We ran HSEsol on Mg substituting for Cu in θ-Al2Cu (I4/mcm) (6.25% Mg) (remark: doubtful: the k-mesh, or the interpolation on it, may be too coarse) and found that its DOS near EF (about ±0.4 eV) is 0.286 states/eV per atom. When Sb(Pb) (site 2 of 7) in Pb₇SnSe₃Te₅ (#1) (1/14 substitution) is calculated with MGGAC, the calculated width of the largest electronic gap close to EF is 0.537 eV and the calculated gap between the highest occupied and lowest unoccupied levels is 0.000 eV.